Computed values

When the isolated neutral S–Rh diatomic system (lowest-energy state found, separate α and β spatial orbitals) is calculated with scalar-relativistic r2SCAN, the ⟨S^2⟩ at 0.25 Å separation is 3.78, the ⟨S^2⟩ at 0.3 Å separation is 4.23, the ⟨S^2⟩ at 0.35 Å separation is 0.85, the ⟨S^2⟩ at 0.4 Å separation is 0.78, the ⟨S^2⟩ at 0.45 Å separation is 0.77 and the ⟨S^2⟩ at 0.5 Å separation is 0.76.
We ran PBE0-D3(BJ)//ωB97X-D3(BJ) on dissociative ionization of gas-phase MoFCl4 by electron impact to give MoFCl3⁺ + Cl + 2e⁻ (remark: not checked against measurements) and found that its thermochemical threshold Eth(0 K) is 11.05 eV.
We ran HSE06 on P substituting for the Si atom at a dangling-bond site (three C back bonds) near the interface between SiO2 and the polar faces of 4H-SiC (0.8 Å into the 4H-SiC from its (0001) silicon-face interface with SiO2 (interface 1)) (remark: one site in one model; one charge is only metastable; this method missed its lab check) and found that its Fermi level above the 4H-SiC VBM at which charge states +2 and +1 have equal formation energy is -0.06 eV.
When a Cl atom (bonded to Si; Cl-Si 2.12 Å) of intact adsorbed SiCl4 on bare (-111) surface of monoclinic HfO2 (adsorbed at an areal density of 0.76/nm²) is calculated with r2SCAN ΔSCF on r2SCAN+rVV10 geometries (remark: its lab check passed, but had no case like this; at best metastable, as a reacted form is lower), the binding energy Eb of the chlorine 2p3/2 level with respect to the vacuum level of the surface without adsorbates (calibrated to one measured line) is 203.78 eV.
When La in place of Hf at the 180° domain wall on (010) in polar orthorhombic (Pca21) HfO2 (with the tetragonal pattern kept and the polar layers in register, at -1% biaxial strain across the polar axis, charge -1, defect at (0, 0, 0) of the non-polar parent's cell, one defect per 53 Å² of wall, wall moving with oxygen staying in its cation tetrahedron) is calculated with HSE06 on r2SCAN+rVV10 geometries (remark: not checked against measurements; the wall slides freely from some places; no true barrier, as the top lies below an end in this method; uncorrected for its images' field, which can attract the wall), the migration barrier for the domain-wall step through the defect, easier direction is -0.005 eV and the barrier to the wall stepping through the defect in the less favourable direction is 0.481 eV.
We ran HSE06-D3(BJ)//r2SCAN+rVV10 on the reaction H* + H* → H2(g) (recombinative desorption; both atoms leave one Si atom) with both atoms from the first of two neighbouring top atoms that aren't dimerised (SiH-H and SiH-H) on hydrogen-covered silicon (001) 2×1 surface (surface supercell of 2.36 nm²) (remark: not checked against measurements) and found that its net reaction energy to the desorbed, separated products is 1.75 eV and its reaction energy, final state = products on the surface before desorption is 1.84 eV.
When selenium on the germanium site (SeGe) in zinc-blende GeSi (ordered approximant, net defect charge +2 e, e-ph scattering omitted) is calculated with r2SCAN + T-matrix and Boltzmann transport (remark: this method missed its lab check on dopants that give free carriers; the real, disordered material conducts heat much less well), the phonon thermal conductivity at 300 K and a defect density of 1 × 10¹⁷ cm⁻³ is 128 W/m-K, the phonon heat conductivity for 1 × 10¹⁸ defects per cubic centimetre at 300 K is 127 W/m-K, the κ_lat(300 K) at a defect concentration of 1×10¹⁹ cm⁻³ is 123 W/m-K, the κL at 300 K with 1 × 10²⁰ defects/cm³ is 95.3 W/m-K and the κL at 300 K with 1 × 10²¹ defects/cm³ is 42.4 W/m-K.
When the monocation [VCl(H2O)5]⁺ in water solution (octahedral, S = 3/2) is calculated with ωB97M-V/SMD//B3LYP-D4 with no outer waters, the Wiberg index for the vanadium–chlorine bond is 0.39, the smallest V–O(water) Wiberg bond index (WBI) is 0.23 and the largest V–O(water) Wiberg bond index is 0.24.
We ran DD-PBE0 on HSE06 geometries on Cu on In's site in bixbyite In2O3 [Ia-3] (charge 0, spin 1, on the In site with 6 O at a mean 2.18 Å, about S6 symmetry, nucleus: In with 6 O at 2.13 to 2.22 Å, 3.3 Å from the atom with the most spin, mean of 6 alike) and found that its quadrupolar coupling constant CQ of ¹¹⁵In is 120 MHz and its spin density integrated over the atom's Voronoi cell is -0.002 electrons.
We ran r2SCAN on an interstitial O2 molecule in 3:1:1 amorphous In-Ga-Zn oxide (ratio In:Ga:Zn) (charge -2, as a peroxide ion, with O bonded to Ga at 1.88 Å, Ga at 2.17 Å, In at 2.48 Å, and O bonded to In at 2.23 Å, In at 2.26 Å) (remark: a learned potential made the glass) and found that its bond distance R_O–O is 1.460 Å, its harmonic wavenumber of the highest localised defect vibration (host immobilised) is 909 cm⁻¹ and its average partial charge of that oxygen from Bader analysis is -0.69 e.
When AlCl3 adsorbed on β-Si3N4(0001) with 6.0 Si-H and 6.0 NH per nm² (coverage 0.67 per nm², intact) is calculated with r2SCAN+rVV10 (remark: not checked against measurements), the adsorption energy relative to ½ Al2Cl6 is -0.87 eV.
When the surface step NH3* + Cl* → NH2* + HCl* on the Hf/N-terminated (100) face of HfN is calculated with optB88-vdW//rev-vdW-DF2 (remark: the same calculation in rev-vdW-DF2 missed its lab check; the program warned about an electronic state; freeing the products takes more than this barrier; a lower minimum lies just before the saddle; a reactant or product has no intact minimum), the activation energy relative to the separately adsorbed reactants is 1.99 eV.
When an O atom (bonded to 1 In and 2 Zn; 3.48 Å from the defect) at an O vacancy holding two H (charge 0; as two H on metals; the missing O was bonded to 2 In and 2 Ga; nearest metals Ga at 1.7 Å, Ga at 2.2 Å, In at 2.4 Å, In at 2.4 Å and Zn at 3.6 Å) in amorphous indium gallium zinc oxide with an atomic ratio of In:Ga:Zn = 4:2:3 is calculated with r2SCAN (remark: not checked against measurements; a learned potential made the glass; with the core hole its sign may differ), the O 1s BE shift (initial state only) vs. mean O BE of the defect-free film is -0.64 eV and the initial-state chemical shift of the O 1s XPS binding energy from the same atom's defect-free value is 0.06 eV.
We ran B2GP-PLYP-D3(BJ)//ωB97X-D3(BJ) on the gas-phase dissociation SiH2(tBu) → SiH(tBu) + H (remark: not checked against measurements) and found that its bond dissociation energy (BDE) at 0 K is 2.92 eV.
When the reaction NbCp(CO)4* → Nb(cyclo[CCHCHCHCH])(CO)4* + H* on Si-terminated NbSi2(10-12) is calculated with r2SCAN+rVV10//rev-vdW-DF2 (remark: the same calculation in rev-vdW-DF2 missed its lab check; the surface itself rearranges; the barrier may be far too high, as the path may not begin at the reactant's lowest pose; only an estimate, as no saddle converged), the activation energy from the adsorbed reactant is 0.93 eV and the saddle-point energy with respect to the gaseous reactant is -0.81 eV.
When a Si dangling bond (backed by three Si, a centre of the Pb family) near the interface of SiO2/Si(001) (model 2) (1.1 Å into the Si from interface 1, total charge 0, reaction: Si• + H2 → Si-H + H) is calculated with r2SCAN (remark: one path at one site in one model; the released atom ends up bonded, not free; the same calculation in HSE06 missed its lab check), the forward activation energy is 0.83 eV.
We ran rev-vdW-DF2//r2SCAN+rVV10 on the reaction Si2Cl6 → SiCl3* + SiCl3* (dissociative adsorption; SiCl3 = trichlorosilyl) on clean TiN(100) (surface supercell of 1.16 nm²) (remark: r2SCAN+rVV10 missed its lab check on barriers) and found that its ΔE‡ (from the adsorbed state) is 0.51 eV, its transition-state energy relative to the separated reactants is -2.32 eV and its ΔE‡_rev is 0.38 eV.
When electron-impact ion-pair formation from gas-phase Si(NCO) giving Si⁺ + NCO⁻ is calculated with ωB97M-V//ωB97X-D3(BJ) (remark: not checked against measurements), the thermochemical threshold Eth(0 K) is 9.12 eV.
When C54 TiSi2 with B substituted on Si sites at the (113) twin boundary (most stable site, one solute atom per 0.72 nm², with a the shortest axis and c the longest) is calculated with r2SCAN, the minimum B-Si distance from the solute is 2.04 Å, the minimum B-Ti distance from the solute is 2.46 Å, the Bader charge of solute B is -1.91 e and the atomic volume of the B solute (Voronoi) is 11.4 Å3.
When a Zn atom (bonded to 4 O; 3.69 Å from the defect) at interstitial H (charge -1; as H on metal; nearest metals In at 1.9 Å, In at 2.0 Å, Zn at 3.1 Å, Zn at 3.3 Å and Zn at 3.5 Å) in amorphous indium gallium zinc oxide with an atomic ratio of In:Ga:Zn = 2:1:2 is calculated with LAK on r2SCAN geometries (remark: such values missed their lab check; a learned potential made the glass; usually not the lowest form at this charge; includes a lasting rearrangement of the glass), the C_Q(⁶⁷Zn) is 35.0 MHz.
We ran optB88-vdW//rev-vdW-DF2 on the reaction CNH* → NH* + C* on Ni/Si-terminated NiSi(010) (axes b < a < c) (remark: the same calculation in rev-vdW-DF2 missed its lab check) and found that its activation energy from the adsorbed reactant is 1.11 eV.
We ran CCSD(T)//ωB97X-D3(BJ) on the gas-phase dissociation Bi(OtBu) → Bi + OtBu (remark: not checked against measurements) and found that its bond dissociation energy (BDE) at 0 K is 2.26 eV.
When a Br atom (bonded to Al of the surface) of reacted HBr (split into Br (on Al) and H (on N)) on bare AlN(10-10) (coverage 1.08 per nm²) is calculated with PBEsol ΔSCF on r2SCAN+rVV10 geometries (remark: its lab check passed, but had no case like this; other products may be lower), the binding energy Eb of the bromine 3d5/2 level with respect to the vacuum level of the surface without adsorbates (calibrated to one measured line) is 73.71 eV.
When gaseous ScH(OMe)2 (name: hydridodimethoxoscandium) is calculated with ωB97M-V without VV10//ωB97X-D3(BJ), the permanent dipole moment is 2.75 D.